Calculated properties

We ran MS2 on Co2Ga3 (P-3m1) (remark: doubtful: it includes the strain energy of another functional's geometry) and found that its E_form is -0.3 eV/atom.

When C6H4ClNO (P21) (-1% biaxial strain in the (100) plane) is calculated with r2SCAN+D3(BJ), the unit-cell parameter a is 7.290 Å, the lattice parameter b is 3.699 Å, the cell length c is 11.29 Å, the density is 1.589 g/cm^3, the average nearest-neighbor distance is 1.200 Å and the minimum distance from N to its nearest neighbors is 1.220 Å.

When LiGaS2 (I-42d) is calculated with LDA, the Hill-averaged shear modulus GH is 22.16 GPa, the modulus of elasticity (Hill average) is 57.92 GPa, the C11 is 68.77 GPa, the C12 is 33.70 GPa and the C13 is 44.39 GPa.

When orthorhombic TaCoPtAl5 (Pmm2) is calculated with MACE-MPA-0 (machine-learned potential) (remark: without LO-TO splitting), the maximum zone-center phonon frequency (no LO-TO splitting) is 359 cm⁻¹.